CsAgBr2Cl (space group I4/mmm), I incorporated on the Cl sublattice, 1 in every 6 substituted
functional: TPSS
calculated widest gap near the Fermi level: 1.916 eV
calculated gap between filled and empty levels: 0.000 eV

CaGe2, slab cut parallel to the (11-20) plane, thickness ~10 Å, Mg replacing the outermost Ca atoms
functional: PBEsol
density of states within about 0.2 eV of the Fermi level: 0.463 states/eV per atom